First-principles data

Task: estimate the rev-vdW-DF2 result for the reaction Ir(acac)3* → Ir(acac)2* + acac* on Ir(111) precovered with 3.7 CO per nm² (1.61 nm² cell, acac: acetylacetonate) (remark: this method missed its lab check on clean surfaces' barriers; the clean surface was searched harder than the layer; DFT didn't follow the whole path; the clean surface's value is doubtful).
Answer: ΔE$_{TS}$ relative to the clean surface (gas-phase reference for both) 0.49 eV

Task: estimate the optB88-vdW//rev-vdW-DF2 result for the Mo(acac)3* → Mo(CH$_3$C(O)CC(CH$_3$)O)(acac)2* + H* step on molybdenum (110) bearing 14.3 adsorbed Al atoms per nm² (1.75 nm² cell, acac: acetylacetonate) (remark: the same calculation in rev-vdW-DF2 missed its lab check on clean surfaces' barriers; the clean surface was searched harder than the layer; it binds differently on the clean surface).
Answer: ΔE$_{TS}$ relative to the clean surface (gas-phase reference for both) 4.70 eV

Task: estimate the optB88-vdW//rev-vdW-DF2 result for the reaction Rh(EtCp)(chd)* + O* → Rh(chd)* + cyclo[C(CH2CH3)(O)CHCHCHCH]* on Rh(211) precovered with 7.9 O per nm² (1.78 nm² cell, chd: 1,3-cyclohexadiene) (remark: the same calculation in rev-vdW-DF2 missed its lab check on clean surfaces' barriers; the surface itself rearranges; the layer rearranges into a higher form than its reference, and a lower one may exist; DFT didn't follow the whole path; the clean surface's cell may differ in width; the clean surface's value is doubtful; it binds differently on the clean surface).
Answer: ΔE$_{TS}$ relative to the clean surface (gas-phase reference for both) 1.98 eV

Q: What does optB88-vdW//rev-vdW-DF2 give for the reaction RuO(chd)* → Ru(chd)* + O* on Ru(10-15) precovered with 11.8 O per nm² (1.35 nm² cell, chd: 1,3-cyclohexadiene) (remark: the same calculation in rev-vdW-DF2 missed its lab check on clean surfaces' barriers; the layer rearranges into a higher form than its reference, and a lower one may exist; the search may have missed a lower arrangement of the layer; it binds differently on the clean surface)?
A: The ΔE$_{TS}$ relative to the clean surface (gas-phase reference for both) is 2.55 eV.

Q: What does RPBE//rev-vdW-DF2 give for Si$_3$H$_8$* → SiH$_3$SiHSiH$_3$* + H* on Si-terminated C54-TiSi$_2$(111) with 8.8 Br/nm² preadsorbed (slab area 1.36 × 10⁻¹⁴ cm² per cell) (remark: the layer has a lower arrangement that the search missed; the surface itself rearranges; counts from the reactant's rearranged layer; the top may be too high, as its layer is in a higher form than the reactant's; the search may have missed a lower arrangement of the layer; may include a further rebuilding of the surface; the layer is metastable; it binds differently on the clean surface; the clean surface's value is doubtful)?
A: The ΔE$_{TS}$ relative to the clean surface (gas-phase reference for both) is 3.35 eV.